{"formula": "MgSb2SiTe6", "sg": "P-3", "xc": "PET-MAD, harmonic, on a structure that the potential relaxed and DFT didn't", "lowest optical phonon at Γ (negative if imaginary) by a learned potential [cm⁻¹]": 7, "highest phonon at Γ without the LO shift by a learned potential [cm⁻¹]": 483, "lowest phonon among the waves that double the cell (negative if imaginary) by a learned potential [cm⁻¹]": 5, "most imaginary phonon (negative, or 0 if there is none) by a learned potential [cm⁻¹]": 0, "top of the phonon spectrum by a learned potential [cm⁻¹]": 484, "mean phonon frequency by a learned potential [cm⁻¹]": 122}